First-principles data

SrAgAl2Si [Imm2] | r2SCAN meta-GGA | absorption of a small sphere in water (400 to 700 nm) 11 μm²/μm³ | absorption of a small sphere in water (700 to 1350 nm) 6.9 μm²/μm³
tetragonal NbNi6In [#123] | r2SCAN meta-GGA | absorption of a small sphere in water (400 to 700 nm) 12 μm²/μm³ | absorption of a small sphere in water (700 to 1350 nm) 2.3 μm²/μm³
tetragonal Pt2RhGa [#123] | r2SCAN meta-GGA | absorption of a small sphere in water (400 to 700 nm) 11 μm²/μm³ | absorption of a small sphere in water (700 to 1350 nm) 4.5 μm²/μm³
hexagonal Sc2MnSi3 [#194] | r2SCAN meta-GGA | absorption of a small sphere in water (400 to 700 nm) 12 μm²/μm³ | absorption of a small sphere in water (700 to 1350 nm) 6.5 μm²/μm³
hexagonal AcAl2 [#191] | r2SCAN meta-GGA | absorption of a small sphere in water (400 to 700 nm) 13 μm²/μm³ | absorption of a small sphere in water (700 to 1350 nm) 5.3 μm²/μm³
monoclinic Sc2Pt2In3Ge [#8] | r2SCAN meta-GGA | absorption of a small sphere in water (400 to 700 nm) 13 μm²/μm³ | absorption of a small sphere in water (700 to 1350 nm) 4.3 μm²/μm³
rhombohedral Na2AgPbF6 [#146] | r2SCAN meta-GGA | absorption of a small sphere in water (400 to 700 nm) 1.5 μm²/μm³ | absorption of a small sphere in water (700 to 1350 nm) 19 μm²/μm³
C15 LaRh2 [#227] | r2SCAN meta-GGA | absorption of a small sphere in water (400 to 700 nm) 13 μm²/μm³ | absorption of a small sphere in water (700 to 1350 nm) 3.1 μm²/μm³
monoclinic Sr4Ni3C5 [#12] | r2SCAN meta-GGA | absorption of a small sphere in water (400 to 700 nm) 19 μm²/μm³ | absorption of a small sphere in water (700 to 1350 nm) 7.6 μm²/μm³
tetragonal Zr4Fe5Al [#123] | r2SCAN meta-GGA | absorption of a small sphere in water (400 to 700 nm) 12 μm²/μm³ | absorption of a small sphere in water (700 to 1350 nm) 4.2 μm²/μm³
orthorhombic CaMg3Ni [#65] | r2SCAN meta-GGA | absorption of a small sphere in water (400 to 700 nm) 21 μm²/μm³ | absorption of a small sphere in water (700 to 1350 nm) 5.1 μm²/μm³
rhombohedral CoCu [#166] | r2SCAN meta-GGA | absorption of a small sphere in water (400 to 700 nm) 16 μm²/μm³ | absorption of a small sphere in water (700 to 1350 nm) 2.9 μm²/μm³